DFT results

Task: estimate the r2SCAN+U result for Fe2AlO4 [P4122].
Answer: K0 190 GPa

Task: estimate the r2SCAN+U result for Ca8Fe5W3O24 [P-1].
Answer: K0 164 GPa

Task: estimate the r2SCAN result for SrLa3Au4 [P4/mmm].
Answer: K0 65 GPa

Q: What does r2SCAN give for Ta2Co3Rh3 [Pmmm]?
A: The K0 is 236 GPa.

Q: What does r2SCAN give for Ti2MoB2 [P4/mbm]?
A: The K0 is 228 GPa.

Task: estimate the r2SCAN result for Ta2AgZn [Cmm2].
Answer: K0 149 GPa

Task: estimate the r2SCAN result for WRu3Ga2 [P4/mmm].
Answer: K0 248 GPa

Task: estimate the r2SCAN result for TiNiAs [Pnma].
Answer: K0 177 GPa

Task: estimate the r2SCAN result for Sr2NiSbN [P4/mmm].
Answer: K0 66 GPa

Q: What does r2SCAN give for Zn2NF [I-42d]?
A: The K0 is 94 GPa.

Q: What does r2SCAN give for SmZn3 [Pnma]?
A: The K0 is 75 GPa.

Task: estimate the r2SCAN result for Sr2Pd3AuZn4 [P-4m2].
Answer: K0 79 GPa

Q: What does r2SCAN give for Co2Ni3Pt [R-3m]?
A: The K0 is 220 GPa.

Task: estimate the r2SCAN result for Sc4Ru2PdZn [R-3m].
Answer: K0 128 GPa

Q: What does r2SCAN+U give for MgV3O8 [P21/c]?
A: The K0 is 104 GPa.

Task: estimate the r2SCAN result for Hf2Ni2InSb [I-42d].
Answer: K0 136 GPa